First-principles data

| compound | space group | case | method | result |
|---|---|---|---|---|
| Cd₂NiTeO₆ | P2₁/c, No. 14 | - | HSE06 | calculated lowest direct bandgap 2.89 eV; calculated band gap including spin-orbit coupling 2.88 eV |
| FeBe₃ | Pm-3m, No. 221 | - | r2SCAN | net magnetic moment μ 0.43 μB/atom |
| Y₂Ge | P-62m, No. 189 | face: (1 0 0), rich: Ge | r2SCAN | minimum surface energy among (100) terminations at the Ge-rich end of the chemical potential range 1.08 J m⁻²; work function Φ of the lowest-energy (100) surface termination at the Ge-rich limit 3.03 eV |
| Sr₂Rh₂Sb | C2/c, No. 15 | - | r2SCAN | calculated E_gap 0.00 eV |
| Li₂CuAl₂ | R-3m, No. 166 | - | r2SCAN | calculated density 3.19 g/cm^3; energy relative to competing phases -23 meV atom⁻¹; atomization energy per atom 3.10 eV per atom; D(E_F) 0.16 per eV per atom |
| Ca₃YNi₈ | R3m, No. 160 | - | LDA | bulk elastic modulus 125 GPa |
| CaV2O6 | C2/m | - | r2SCAN | calculated density 3.10 g/cm^3; energy relative to competing phases -11 meV atom⁻¹; atomization energy per atom 5.98 eV per atom |
| (001)-oriented Cu₂Au₅In surface | I4/mmm, No. 139 | - | r2SCAN | work function φ 4.69 eV |